Simulation summary

Hf1 O4 Zr1 in Pc, point defect Vac_Hf, net spin 1 μB at charge -3 and 0 μB at charge -4 / HSE06 (remark: one charge is never the lowest (negative U); such values missed their lab check) / emission FWHM at 0 K for electron capture in charge state -3 0.61 eV